DFT results

At the r2SCAN+rVV10 with HSE06 band edges level, Pnma YF3(101) on R-3m CdCl2(0001) shows a VBO (film relative to the substrate) of -1.87 eV and a CBO (film relative to the substrate) of 3.58 eV.
At the r2SCAN+rVV10 with HSE06 band edges level, P42/mnm SnO2(110) on Pm-3m LaAlO3(110), fit 2 shows a VBO (film relative to the substrate) of 0.108 eV and a CBO (film relative to the substrate) of -1.91 eV.
According to r2SCAN+rVV10 with HSE06 band edges, the hexagonal WSe2(0001)/tetragonal CaO2(001) interface has a VBO (film relative to the substrate) of 1.65 eV and a CBO (film relative to the substrate) of -2.04 eV.
At the r2SCAN+rVV10 with HSE06 band edges level, the cubic SrTiO3(100)/cubic BaTe(100) interface shows a VBO (film relative to the substrate) of -2.52 eV and a CBO (film relative to the substrate) of -1.23 eV.
At the r2SCAN+rVV10 with HSE06 band edges level, the trigonal MgCl2(0001)/hexagonal WS2(0001) interface, lattice match 2 shows a VBO (film relative to the substrate) of -3.52 eV and a CBO (film relative to the substrate) of 1.98 eV.
At the r2SCAN+rVV10 with HSE06 band edges level, Fm-3m NaBr(100) on P6/mmm Li3N(10-10) shows a VBO (film relative to the substrate) of -3.33 eV and a CBO (film relative to the substrate) of 0.00187 eV.
At the r2SCAN+rVV10 with HSE06 band edges level, the orthorhombic BaTiO3(100)/tetragonal HfO2(001) interface shows a VBO (film relative to the substrate) of 0.809 eV and a CBO (film relative to the substrate) of -1.98 eV.
At the r2SCAN+rVV10 with HSE06 band edges level, the orthorhombic Mg2SiO4(100)/tetragonal SnO2(101) interface shows a VBO (film relative to the substrate) of -0.422 eV and a CBO (film relative to the substrate) of 3.51 eV.
According to r2SCAN+rVV10 with HSE06 band edges, the tetragonal SrAu2O4(112)/hexagonal CdSe(10-10) interface has a VBO (film relative to the substrate) of -1.01 eV and a CBO (film relative to the substrate) of 0.657 eV.
According to r2SCAN+rVV10 with HSE06 band edges, the cubic CuI(110)/SiC(110) (F-43m) interface has a VBO (film relative to the substrate) of 0.534 eV and a CBO (film relative to the substrate) of 0.866 eV.
At the r2SCAN+rVV10 with HSE06 band edges level, the cubic Mg2Si(111)/orthorhombic SrCaSi(100) interface shows a VBO (film relative to the substrate) of 0.355 eV and a CBO (film relative to the substrate) of 0.0510 eV.
According to r2SCAN+rVV10 with HSE06 band edges, the cubic CaF2(111)/monoclinic BiO2(111) interface has a VBO (film relative to the substrate) of -2.17 eV and a CBO (film relative to the substrate) of 5.01 eV.
At the r2SCAN+rVV10 with HSE06 band edges level, the tetragonal SnO(001)/orthorhombic LaBO3(100) interface shows a VBO (film relative to the substrate) of 3.21 eV and a CBO (film relative to the substrate) of -3.29 eV.
According to r2SCAN+rVV10 with HSE06 band edges, the orthorhombic Ca2Si(011)/cubic Rb2Te(110) interface has a VBO (film relative to the substrate) of 2.06 eV and a CBO (film relative to the substrate) of 0.217 eV.
At the r2SCAN+rVV10 with HSE06 band edges level, P-3m1 MgCl2(0001) on P61 In2Se3(10-10) shows a VBO (film relative to the substrate) of -2.77 eV and a CBO (film relative to the substrate) of 2.37 eV.
At the r2SCAN+rVV10 with HSE06 band edges level, the cubic CaF2(110)/monoclinic Cu2SiSe3(010) interface shows a VBO (film relative to the substrate) of -5.77 eV and a CBO (film relative to the substrate) of 2.31 eV.